Computed values

r2SCAN+D3(BJ) predicts that CuTe (Fm-3m) has a speed of sound (shear waves, polycrystal) of 1.864 km/s and an elastic Debye temperature θD of 230.4 K.